Q: What does GGA-PBEsol give for a (0001) slab of trigonal Te (space group P3₁21, no. 152) (11.9 Å thick film)?
A: The ionization energy is 5.22 eV.
As measured, Te (P3121) has an ionisation energy of 4.9 eV (photoemission threshold).

Q: What does HSE give for a sheet of SnSb2Te4 (space group R-3m) (2 layers)?
A: The ionization energy is 4.91 eV.